DFT results

PBEsol+D3 gives Bi2Se2S (P2/m) (remark: doubtful: it includes the strain energy of another functional's geometry) an energy of mixing ΔE_mix (reference states: Bi2S3 and Bi2Se3, both in space group R-3m) of 9.852 meV atom⁻¹.